Computed values

Q: What does MEAM (force field) give for A15 PtV₃ in Pm3̄n (ε_[001] = +3%, uniaxial)?
A: The strain energy Es is 7.641 meV atom⁻¹ and the applied uniaxial stress (σ > 0 for tension) is 5.718 GPa.

Task: estimate the r2SCAN result for rock-salt thallium iodide.
Answer: incompressibility 16 GPa
As measured, TlI (Cmcm) has a bulk modulus of 17.1 GPa.

Task: estimate the r2SCAN+D3(BJ)-ATM result for CuBiH4 in Cmmm (at 4 GPa) (remark: doubtful: it relaxed to a cell whose proportions differ from the given one's by over 8%).
Answer: N(E) within ~0.2 eV of EF 0.192 states/eV per atom

Task: estimate the LDA result for tetragonal BiCuOSe in P4/nmm (at a pressure of 5 GPa).
Answer: average volume per atom 16 Å3/atom